Calculated properties

Br adatom on clean Cu(111), adsorbate density 1.14 nm^-2 | RPBE (remark: the same calculation in r2SCAN+rVV10 missed its lab check) | binding energy to the surface (negative if bound): -2.60 eV | E_ads (vs. ½ Br2): -1.49 eV
gas-phase ion-pair formation e⁻ + InMe(iPr) → InMe⁻ + iPr⁺ + e⁻ | r2SCAN-D4//ωB97X-D3(BJ) (remark: not checked against measurements) | reaction threshold energy from thermochemistry at 0 K: 7.79 eV
gaseous SnMe3(OCH2CF3), name: trimethyl(2,2,2-trifluoroethoxo)tin | B2GP-PLYP-D3(BJ)//ωB97X-D3(BJ) (remark: not checked against measurements; the ion is at best metastable; a dipole-bound anion wouldn't show in this basis) | adiabatic electron affinity (AEA): -0.03 eV
an O vacancy near the interface of amorphous Al2O3 on amorphous In3GaZn2O8, 0.6 Å into the amorphous In3GaZn2O8 from interface 2, total charge +2, reaction: H in the O vacancy + H on a nearby anion → the vacancy + H2 | HISS + transition-state theory with a kT/h prefactor (remark: one path at one site in one model; the reactants have a lower arrangement; not checked against measurements) | log10 of the forward rate constant (s⁻¹) from the ZPE-corrected barrier at 125 °C: -2.3 | log10 of the forward rate constant (s⁻¹) from the ZPE-corrected barrier at 400 °C: 4.1